First-principles data

ωB97M-V//ωB97X-D3(BJ) predicts that the gas-phase dissociation MnCp(CO)(NH3)⁻ (in loosely held pieces) → Mn(CO)(NH3)⁻ + Cp (remark: not checked against measurements; spin-contaminated; a ground state's spin is unsure) has an energy change on dissociation at 0 K of 3.32 eV.

ωB97M-V//ωB97X-D3(BJ) predicts that the gas-phase dissociation NbCl4(NEtMe)⁻ → NbCl3(NEtMe)⁻ + Cl (remark: not checked against measurements) has an energy change on dissociation at 0 K of 3.95 eV.

ωB97M-V//ωB97X-D3(BJ) gives the gas-phase dissociation CrO2(OH)(OiPr)⁺ → CrO2(OiPr)⁺ (rearranged) + OH (remark: not checked against measurements; the double hybrid and the other functionals disagree; the ion is at best metastable) an energy change on dissociation at 0 K of 1.56 eV.

ωB97M-V//ωB97X-D3(BJ) predicts that the gas-phase dissociation CoCp(PMe3)⁻ → Co(PMe3) + Cp⁻ (remark: not checked against measurements; a ground state's spin is unsure; spin-contaminated; more diffuse functions might bind the anion more; the ion is at best metastable; a dipole-bound anion wouldn't show in this basis) has an energy change on dissociation at 0 K of 1.91 eV.

ωB97M-V//ωB97X-D3(BJ) predicts that the gas-phase dissociation PtF(acac)⁺ → PtF⁺ + acac (acac: acetylacetonato) (remark: not checked against measurements; includes a large, rough spin-orbit shift; a ground state's spin is unsure) has an energy change on dissociation at 0 K of 5.00 eV.

ωB97M-V//ωB97X-D3(BJ) predicts that the dissociation of Fe(CO)3(PF3)⁺ into Fe(CO)2(PF3) and CO⁺ in the gas phase (remark: not checked against measurements; the double hybrid and the other functionals disagree; a ground state's spin is unsure) has an energy change on dissociation at 0 K of 8.46 eV.

ωB97M-V//ωB97X-D3(BJ) gives the gas-phase dissociation S(OH)(OtBu)⁺ → S(OH) + OtBu⁺ (rearranged) (remark: not checked against measurements) an energy change on dissociation at 0 K of 0.71 eV.

ωB97M-V//ωB97X-D3(BJ) gives the gas-phase dissociation Sc(NMe2)2(OH)⁺ → Sc(NMe2)2⁺ + OH (remark: not checked against measurements) an energy change on dissociation at 0 K of 3.71 eV.

ωB97M-V//ωB97X-D3(BJ) gives the gas-phase dissociation La(NH2)(NMe2)2⁺ → La(NMe2)2⁺ + NH2 (remark: not checked against measurements) an energy change on dissociation at 0 K of 1.95 eV.

ωB97M-V//ωB97X-D3(BJ) gives the gas-phase dissociation RuH(iPr-amd)(CO)2⁻ → RuH(iPr-amd)(CO)⁻ + CO (iPr-amd: N,N'-diisopropylacetamidinato) (remark: not checked against measurements) an energy change on dissociation at 0 K of 1.42 eV.

ωB97M-V//ωB97X-D3(BJ) gives the gas-phase dissociation MgCp(SiMe3)⁻ → Mg(SiMe3)⁻ + Cp (remark: not checked against measurements; the ion is at best metastable) an energy change on dissociation at 0 K of 2.64 eV.

ωB97M-V//ωB97X-D3(BJ) predicts that the gas-phase dissociation YCl2(OtBu)⁻ → YCl(OtBu)⁻ + Cl (remark: not checked against measurements) has an energy change on dissociation at 0 K of 5.22 eV.